We ran DFT-PBEsol on In2Ca3Sb4 in Pnnm, orthorhombic and found that its ρ_calc is 5.160 g/cm^3, its mean distance to the closest neighbouring atom is 2.952 Å, its lattice constant a is 6.777 Å, its lattice parameter b is 16.84 Å, its c is 4.721 Å and its mean distance between the Sb site and its first-shell neighbors is 3.119 Å.

We ran DFT-PBEsol on AlIn2P3 in P3m1, trigonal and found that its ρ_calc is 4.090 g/cm^3, its mean distance to the closest neighbouring atom is 2.449 Å, its lattice constant a is 4.059 Å, its c is 9.949 Å and its ⟨d⟩ from the P site to its 4 NNs is 2.487 Å.

When CdP2 (tetragonal) is measured, the density is 4.19 g/cm³. We ran DFT (r2SCAN) on CdP2 in Pa-3, cubic and found that its ρ_calc is 4.486 g/cm^3, its mean distance to the closest neighbouring atom is 2.267 Å, its lattice constant a is 6.368 Å and its shortest Cd–X distance (X any atom) is 2.726 Å.

In the lab, HfS2 (hexagonal, P-3m1) shows a density of 6.03 g/cm³ (theoretical density). When HfS2 in P63mc, hexagonal is calculated with PBE+D3(BJ), the ρ_calc is 6.154 g/cm^3, the mean distance to the closest neighbouring atom is 2.536 Å, the lattice constant a is 3.601 Å and the ⟨d⟩ from the Hf site to its 6 NNs is 2.536 Å.

We ran DFT (LDA) on AlTiO3 in R3c, rhombohedral and found that its ρ_calc is 4.412 g/cm^3, its mean distance to the closest neighbouring atom is 1.885 Å, its lattice constant a is 4.922 Å, its c is 13.22 Å and its ⟨d⟩ from the Al site to its 6 NNs is 1.916 Å.

We ran DFT-PBE on CuAgAs2Se2 in Pmn21, orthorhombic and found that its ρ_calc is 5.474 g/cm^3, its mean distance to the closest neighbouring atom is 2.448 Å, its lattice constant a is 4.059 Å, its lattice parameter b is 12.25 Å, its c is 5.846 Å and its ⟨d⟩ from the Se site to its 4 NNs is 2.513 Å.

We ran DFT-PBE on WZrN2 in P-6m2, hexagonal and found that its ρ_calc is 11.30 g/cm^3, its mean distance to the closest neighbouring atom is 2.199 Å, its lattice constant a is 2.975 Å, its c is 5.807 Å and its ⟨d⟩ from the W site to its 6 NNs is 2.145 Å.

We ran DFT (r2SCAN) on W2BiTlO6 in Pmm2, orthorhombic and found that its ρ_calc is 11.02 g/cm^3, its mean distance to the closest neighbouring atom is 2.111 Å, its lattice constant a is 4.148 Å, its lattice parameter b is 8.105 Å, its c is 3.931 Å and its ⟨d⟩ from the W site to its 6 NNs is 2.034 Å.

When ordered Sn0.5Ge0.5Se2 in Cmmm, orthorhombic is calculated with DFT (r2SCAN), the ρ_calc is 5.444 g/cm^3, the mean distance to the closest neighbouring atom is 2.593 Å, the lattice constant a is 8.931 Å, the lattice parameter b is 8.965 Å, the c is 3.865 Å and the ⟨d⟩ from the Se site to its 3 NNs is 2.644 Å.

We ran DFT-PBEsol on Nb5Al2C3 in R-3m and found that its ρ_calc is 6.748 g/cm^3, its mean distance to the closest neighbouring atom is 2.309 Å, its lattice constant a is 3.093 Å, its c is 49.39 Å and its mean distance between the Nb site and its first-shell neighbors is 2.183 Å.

When HfZrO4 in I-4m2 is calculated with DFT-PBEsol, the ρ_calc is 6.575 g/cm^3, the mean distance to the closest neighbouring atom is 2.061 Å, the lattice constant a is 3.994 Å, the c is 10.56 Å and the ⟨d⟩ from the Zr site to its 6 NNs is 2.088 Å.

We ran DFT-PBE on VMg7 in Fm-3m, cubic (remark: not the ground state) and found that its ρ_calc is 2.128 g/cm^3, its mean distance to the closest neighbouring atom is 3.124 Å, its lattice constant a is 8.837 Å and its ⟨d⟩ from the V site to its 12 NNs is 3.124 Å.

We ran DFT (LDA) on Ba6GeSnO2 in P4/mmm, tetragonal and found that its ρ_calc is 5.748 g/cm^3, its mean distance to the closest neighbouring atom is 2.879 Å, its lattice constant a is 5.329 Å, its c is 10.65 Å and its ⟨d⟩ from the Ge site to its 12 NNs is 3.745 Å.

In the lab, TiO2 (α) shows a density of 4.14 g/cm³. We ran DFT-PBE on fluorite TiO2 and found that its ρ_calc is 4.693 g/cm^3, its mean distance to the closest neighbouring atom is 2.094 Å, its lattice constant a is 4.835 Å and its ⟨d⟩ from the Ti site to its 8 NNs is 2.094 Å.

We ran DFT-PBEsol on ZrPb2SiO6 in P4mm, tetragonal and found that its ρ_calc is 8.461 g/cm^3, its mean distance to the closest neighbouring atom is 2.024 Å, its lattice constant a is 3.995 Å, its c is 7.743 Å and its ⟨d⟩ from the Si site to its 6 NNs is 1.899 Å.

In experiments on Mg3Sb2 (P-3m1), the density is 3.99 g/cm³. When Mg3Sb2 in Pn-3m, cubic is calculated with DFT (r2SCAN), the ρ_calc is 3.624 g/cm^3, the mean distance to the closest neighbouring atom is 2.866 Å, the lattice constant a is 6.619 Å and the ⟨d⟩ from the Mg site to its 4 NNs is 2.866 Å.